Crystal  Space group  Method  Computed band gap [eV]
Y₂NiP₂  P6₃/mmc, hexagonal  hybrid DFT (HSE06)  0.0
La₂Ru₃  Cmce, orthorhombic  DFT (r2SCAN)  0.0